DFT results

Task: estimate the LDA result for PbTiO3 crystallized in a perovskite lattice ((111) film at +2% biaxial strain, space group Cm, pseudocubic axes a ≤ b ≤ c) (remark: not checked against measurements).
Answer: average polar displacement of Ti along a 0.083 Å, mean polar off-centring of titanium along the b axis 0.083 Å and avg. Ti polar shift ∥ c 0.231 Å

Q: What does harmonic transition-state theory on RPBE//rev-vdW-DF2 give for the loss of one H atom from adsorbed CH3C(O)CHCCH2 to the Al/Ru-terminated RuAl(110) surface, leaving CH2CCHC(CH2)O* and H*?
A: The log₁₀ of the forward rate constant kf (s⁻¹) at 200 °C is 5.4, the log₁₀ of the forward rate constant kf (s⁻¹) at 300 °C is 6.7, the log₁₀ of the forward rate constant kf (s⁻¹) at 400 °C is 7.5, the log10 of the reverse rate constant in s⁻¹ at 300 °C, per site at unit coverages is 8.0 and the log10 of the reaction probability per gas-surface collision at 300 °C is 0.0.

Task: estimate the DD-RSH-CAM result for Zr_{Li} in ferroelectric lithium tantalate (R3c) (remark: less sure for a partly filled d or f shell).
Answer: (+1/+3) thermodynamic transition level below the conduction band edge 0.78 eV

Q: What does r2SCAN+rVV10 give for a 3-atom Re cluster on Mo(110) (lowest flat-lying form)?
A: The minimum Re-Re interatomic distance in the cluster is 2.53 Å, the d_min(Mo_surf) is 2.37 Å, the net Bader charge of the cluster is -1.26 e, the Hirshfeld net spin population N↑ − N↓ of the cluster is 0.0 μB and the cluster–support adhesion energy, E_adh (gas-phase cluster fixed in the adsorbed geometry as reference, positive for binding) is 15.44 eV.

Q: What does ωB97X-D3(BJ) give for the transition state of the gas-phase abstraction Si(OCH3)4 + NH2 → Si(OCH2)(OCH3)3 + NH3 (doublet path)?
A: The magnitude of the imaginary vibrational frequency is 1804 1/cm, the Hirshfeld partial charge summed over the first reactant's atoms is 0.09 e and the excess of spin-up over spin-down electrons on the first reactant's atoms is 0.46.

Task: estimate the HSE06 ΔSCF on r2SCAN+rVV10 geometries result for a C atom (in C9H17N2Zr; bonded to 3 H and N; one of 4 alike) of the adsorbed product of the step O-H* + ZrCp(NMe2)3 → O-Zr(C5H5)(NMe2)2* + HNMe2 on hydroxylated wurtzite ZnO(0001) (5.6 bridging OH/nm²) (adsorption density 0.92 nm⁻²) (remark: its lab check passed, but had no case like this; the slab has an unscreened polarization field; the slab's own field lowers the top's lines by roughly 0.2 eV against the substrate's; the product may have lower forms).
Answer: BE(C 1s) relative to E_vac of the surface prior to adsorption (single-line experimental calibration) 288.23 eV

Task: estimate the rev-vdW-DF2 result for solid Cr2(C11H19N2)4 (C11H19N2 has SMILES CC(C)(C)c1cc(C(C)(C)C)[n-]n1) (molecular crystal, space group P2/c, 4 formula units per primitive cell) (remark: the crystal's bond lengths may be wrong, to judge by measurements).
Answer: crystal density 1.148 g/cc and unique-axis cell parameter 11.489 Å

Q: What does r2SCAN+rVV10//rev-vdW-DF2 give for dissociation of adsorbed Al(iPr-amd)(CH3)2 into adsorbed Al(CH3)2 and adsorbed iPr-amd on Al-terminated NiAl(100) (iPr-amd: N,N'-diisopropylacetamidinate) (remark: the same calculation in rev-vdW-DF2 missed its lab check)?
A: The intrinsic activation energy of the surface step, from the adsorbed reactant is 0.69 eV and the transition-state energy referenced to the vapor-phase reactant is -1.83 eV.